At the r2SCAN+rVV10 level, Sc4Te3 in R-3m shows a density of states within about 0.2 eV of the Fermi energy of 0.700 states/eV per atom.

At the HSE06 level, A15 Cr3Ge (-4.5% biaxial strain in the (111) plane) (remark: without LO-TO splitting) shows a highest optical phonon frequency at Γ of 379 cm-1.

According to GGA-PBEsol, Hf2NiAu in P4mm (remark: without LO-TO splitting) has a highest optical phonon frequency at Γ of 177 cm-1.

At the LAK level, BaLi2SbP in I4mm shows a direction-averaged hole mass mh (harmonic mean) of 0.394 m_0.

According to LDA, AlRhBr6 in C2 (remark: doubtful: it includes the strain energy of another functional's geometry) has a ΔHf of -1.12 eV atom⁻¹.

According to r²SCAN, FeMgF6 in R-3 (+0.8% biaxial strain in the (0001) plane) (remark: doubtful: two programs disagree under PBEsol) has a magnetization M of 0.50 μB/atom.

According to DD-RSH-CAM, Zn5CdS6 in R3m has a calculated electronic band gap of 3.33 eV.

At the PBEsol+SOC level, GaRhNa in P4/nmm shows a density of states within about 0.2 eV of the Fermi energy of 0.346 states/eV per atom.

According to SevenNet-0 (machine-learned potential), Y6Co4NiPd in I4/mmm has a Γ-point frequency of the computational cell's topmost phonon branch of 187.4 cm-1 and a ΔE_mix vs. P4/mmm Y3Co2Ni and P4/mmm Y3Co2Pd of 0.053 meV/atom.

According to LDA, AuSrH3 in R3m (remark: doubtful: it relaxed to a cell whose proportions differ from the given one's by over 8%) has a bulk elastic modulus of 42 GPa.

According to GGA-PBEsol, KS in Immm has a volume of 31.8 Å³ per atom.

At the LDA level, LaZrNi2Ge2 in P-3m1 (remark: doubtful: it includes the strain energy of another functional's geometry) shows a ΔHf of -0.81 eV atom⁻¹.

According to GGA-PBEsol, GaZnZr2 in P4/mmm has a ⟨ρλ⟩ (orientational average) of 11.05 10⁻¹⁶ Ω m², a ρλ perpendicular to the c-axis of 8.667 10⁻¹⁶ Ω m², a ρλ along the c-axis of 24.54 10⁻¹⁶ Ω m², a Hill-averaged Poisson ratio of 0.330, a vL (polycrystal) of 4.844 km/s and a shear sound speed (polycrystalline) of 2.440 km/s.

According to r²SCAN, cooperite (PtS) (-1% uniaxial strain along [100]) has a lowest zone-centre optic mode frequency (negative when imaginary) of 108.6 cm-1, an average lattice thermal conductivity at 300 K of 75.33 W/m·K, a κL (⊥ c, 300 K) of 76.85 W/m·K, a κL,c(300 K) of 72.29 W/m·K and an average κL at 300 K (isotopically pure) of 79.19 W/m·K.

At the r²SCAN level, BeRbCl3 in Cmc2_1 (+0.8% uniaxial strain along [001]) shows a lowest zone-centre optic mode frequency (negative when imaginary) of 42.56 cm-1, a direction-averaged optical dielectric constant of 2.435 and a static refractive index n(0) averaged over directions of 1.560.

At the r²SCAN level, Pt3NiCo2Sc6 in I4mm shows a magnetization M of 0.15 μB/atom.

According to HSE06, KHS in Cmcm has a volume of 23.3 Å³ per atom.

At the GGA-PBEsol level, Nb2SrO6 in C2/m shows a static dielectric constant of 15.5. In experiments on Nb2SrO6 (P21/c), the static permittivity is 20.1 (ceramic, at 6.5 GHz).

According to GGA-PBEsol, Al3GaB2P6 in P3m1 has a ΔHf of -0.28 eV atom⁻¹.

According to BLYP, GaSi5 in P-6m2 (remark: doubtful: it includes the strain energy of another functional's geometry) has a ΔHf of 0.92 eV atom⁻¹.

According to rVV10, GaInAt6 in C2 (remark: without LO-TO splitting) has a highest optical phonon frequency at Γ of 143 cm-1.

According to r2SCAN+D3(BJ), TiHf2Se4Te2 in P3m1 (+4.5% shear strain between [11-20] and [0001]) has an average distance from each atom to its closest neighbor of 2.670 Å, a shortest Hf–neighbor distance in the first coordination shell of 2.640 Å and a maximum first-shell Hf–neighbour separation r_max of 2.870 Å.

According to PET-OMat-S (machine-learned potential), CoKO2 in P4/nmm (-1% biaxial strain in the (001) plane) (remark: not the ground state) has an elastic strain energy of 1.575 meV/atom and an average in-plane stress (tensile positive) of -1.737 GPa.

According to LDA, PtTaHfSe6 in P3m1 (remark: doubtful: it includes the strain energy of another functional's geometry) has a ΔHf of -0.81 eV atom⁻¹.